Crystal  Symmetry  Theory  Atomic volume [Å^3/atom]
Al₃AgNiPt  P4mm  DFT (PBEsol)  14
Ta₂TiZrGe₂  I4mm  GAM  18